r²SCAN gives Sr3Pd4Zn4 in Immm a states at the Fermi level per eV per atom of its element (Sr 4d) of 0.43, a states at the Fermi level per eV per atom of its element (Pd 4d) of 0.14 and a states at the Fermi level per eV per atom of its element (Zn 3d) of 0.006.